Computed values

Co2MnTa(110) surface in Fm-3m (t_film = 4.2 Å) was studied in HSE06 (remark: doubtful: it includes the strain energy of another functional's geometry), where its surface energy equals 2.63 J/m².
Within HSE06, a (001)-oriented slab of Al2AuZr (~13 Å thick, indexed on the ordered crystal's axes, outermost Al replaced by In) is found to have a computed band gap of 0.00 eV.
A substitutional molybdenum impurity at the vanadium site (site 3 of 3) in Al2C2HfV3 in P3m1 (1-in-12 replacement) was studied in AM05 (remark: doubtful: it includes the strain energy of another functional's geometry), where its substitution energy equals 0.40 eV.
Within PBEsol, the (010) surface of Pt5Al in Cmmm (17.5 Å film) is found to have a computed band gap of 0.00 eV.